DFT results

HfIn3 (Fmmm) by PBEsol => average volume per atom 21.5 Å^3/atom
Au2B (P63/mmc) by optPBE-vdW => formation energy per atom 0.52 eV atom⁻¹
Hf3VC2N2 (P4mm) by SCAN (remark: doubtful: the run may have ended in a false, metastable or unconverged electronic or spin state) => average volume per atom 11.2 Å^3/atom
BiSbSeTe2 (C2/m) by r2SCAN+D3(BJ) => directional harmonic mean hole mass ⟨1/m_h*⟩⁻¹ 0.144 mₑ
CaAlSi (Cmcm) by PET-OMat-S (machine-learned potential) => modulus of rigidity (Hill average) 37.48 GPa, Hill-averaged Young's modulus 93.28 GPa, Poisson's ratio (Voigt–Reuss–Hill average) 0.244, polycrystalline longitudinal sound velocity 6.644 km s⁻¹, polycrystalline transverse sound velocity 3.865 km s⁻¹, θ_D from elastic constants 462.8 K
Sc2ZnAl3 (R-3m), (0001)-plane biaxial strain: +0.75% by PET-OMat-S (machine-learned potential) (remark: without LO-TO splitting) => ω_max(Γ) 423 1/cm
RbAgTl2BrCl3 (Pm), constrained to the RbKTl2BrCl3 lattice by PBEsol => lowest optical phonon frequency at Γ (imaginary shown as negative) 18.89 1/cm, one-third of the trace of the high-frequency dielectric tensor 3.662, orientationally averaged refractive index in the long-wavelength limit 1.914
HgZn5S3Se3 (P3m1) by WC => directional harmonic mean hole mass ⟨1/m_h*⟩⁻¹ 0.301 mₑ
černýite (Cu2CdSnS4), external pressure of 3 GPa by HSE06 => lowest optical phonon frequency at Γ (imaginary shown as negative) 58.17 1/cm
Mn4GaAl (Cmmm), (001)-plane biaxial strain: -3.6% by r2SCAN => longest center-to-vertex distance in the Ga coordination polyhedron 2.761 Å, lattice strain Δd/d_0 of the (001) planes 2.344 %
MgTaN2 (R-3m) by rev-vdW-DF2 => N(E) within ~0.4 eV of E_F 0.280 states/eV per atom
SrLuAgS3 (Cmcm) by PBEsol => formation energy per atom -1.63 eV atom⁻¹